DFT results

SOGGA predicts that IrAlS (Pmn21) (remark: doubtful) has an average high-frequency dielectric constant of 18.31 and a mean long-wavelength refractive index of 4.279.